First-principles data

Q: What does r2SCAN+rVV10 give for bis(ethylbenzene)molybdenum adsorbed on a full inhibitor layer of bis(dimethylamino)dimethylsilane (bound by SiMe2(NMe2)2 + H* → SiC4H12N* + C2H7N; 2.1 per nm²), less one molecule per cell, on amorphous SiO2 with 4.1 OH per nm² (1.45 nm² cell) (remark: not checked against measurements; one patch of a glass that a learned potential made; the reference layer relaxed to a lower form; the slab has a lower form)?
A: The molecular adsorption energy (negative if bound) is -0.92 eV.

Task: estimate the rev-vdW-DF2//r2SCAN+rVV10 result for MoO2Cl2 adsorbed on a full inhibitor layer of HCOOH (bound by HCOOH + OH* → CHO2* + H2O; 4.5 per nm²), less one molecule per cell, on amorphous Al2O3 surface with an OH density of 7.2 nm⁻² (supercell area of 1.11 nm²) (remark: not checked against measurements; one patch of a glass that a learned potential made; the slab has a lower form).
Answer: molecular adsorption energy (negative if bound) -0.73 eV

Task: estimate the r2SCAN+rVV10 result for Mo(CO)6 adsorbed on molybdenum (110) surface with an ordered (2×1) oxygen adlayer in three-fold hollows at half-monolayer coverage (supercell area of 1.12 nm²) (remark: not checked against measurements).
Answer: molecular adsorption energy (negative if bound) -0.89 eV

Task: estimate the optB88-vdW//r2SCAN+rVV10 result for tetrakis(dimethylamido)hafnium adsorbed on a full inhibitor layer of hexafluoroacetylacetone (enol) (bound by Hhfac → C5HO2F6* + ½ H2; 2.7 per nm²) on clean Cu(111) surface (supercell area of 1.48 nm²) (remark: not checked against measurements).
Answer: molecular adsorption energy (negative if bound) -0.83 eV

Q: What does optB88-vdW//r2SCAN+rVV10 give for isopropoxodimethylaluminium adsorbed on a full inhibitor layer of bis(dimethylamino)dimethylsilane (bound by SiMe2(NMe2)2 → SiC6H17N2* + ½ H2; 1.9 per nm²), less one molecule per cell, on bare Ru(0001) (1.57 nm² cell) (remark: not checked against measurements)?
A: The molecular adsorption energy (negative if bound) is -2.04 eV.

Q: What does r2SCAN+rVV10 give for (cyclopentadienyl)trimethoxohafnium adsorbed on a full inhibitor layer of aniline (bound by aniline → C6H6N* + ½ H2; 2.0 per nm²) on clean W(110) surface (supercell area of 1.48 nm²) (remark: not checked against measurements)?
A: The molecular adsorption energy (negative if bound) is -1.12 eV.

Task: estimate the r2SCAN+rVV10 result for tetrakis(dimethylamido)hafnium adsorbed on a full inhibitor layer of butylphosphonic acid (bound by BuPO3H2 + OH* → PC4H10O3* + H2O; 4.5 per nm²) on hydroxylated monoclinic ZrO2(-111) with 4.5 bridging OH nm⁻² (supercell area of 1.33 nm²) (remark: not checked against measurements; the reference layer relaxed to a lower form).
Answer: molecular adsorption energy (negative if bound) -0.77 eV

Task: estimate the rev-vdW-DF2//r2SCAN+rVV10 result for tricarbonyl(trimethylenemethane)ruthenium adsorbed on a full inhibitor layer of butylphosphonic acid (bound by BuPO3H2 + OH* → PC4H10O3* + H2O; 3.4 per nm²) on amorphous TiO2 with 4.1 OH per nm² (1.46 nm² cell) (remark: not checked against measurements; one patch of a glass that a learned potential made).
Answer: molecular adsorption energy (negative if bound) -0.65 eV

Q: What does HSE06-D3(BJ)//r2SCAN+rVV10 give for RuO4 adsorbed on a full inhibitor layer of trichloro(propyl)silane (bound by Si(nPr)Cl3 + H* → SiC3H7Cl2* + HCl; 2.6 per nm²), less one molecule per cell, on a-Si3N4 slab terminated by NH2 (4.3 nm⁻²) and NH (4.3 nm⁻²) (supercell area of 1.16 nm²) (remark: not checked against measurements; one patch of a glass that a learned potential made; the slab has a lower form)?
A: The molecular adsorption energy (negative if bound) is -0.50 eV.

Task: estimate the r2SCAN+rVV10 result for MoCl5 adsorbed on amorphous WO3 with 4.1 OH per nm² (a model of tungsten's native oxide) (1.46 nm² cell) (remark: not checked against measurements; one patch of a glass that a learned potential made).
Answer: molecular adsorption energy (negative if bound) -1.43 eV

Task: estimate the optB88-vdW//r2SCAN+rVV10 result for MoCl5 adsorbed on a full inhibitor layer of HCOOH (bound by HCOOH → CHO2* + ½ H2; 5.6 per nm²), less one molecule per cell, on clean TiN(100) surface (supercell area of 1.78 nm²) (remark: not checked against measurements).
Answer: molecular adsorption energy (negative if bound) -2.43 eV

Task: estimate the ωB97M-V//r2SCAN+rVV10 result for B2H6 adsorbed on amorphous Si2N2O with 1.7 NH2, 3.4 OH and 3.4 NH per nm² (1.18 nm² cell) (remark: not checked against measurements; one patch of a glass that a learned potential made; the slab has a lower form).
Answer: molecular adsorption energy (negative if bound) -0.42 eV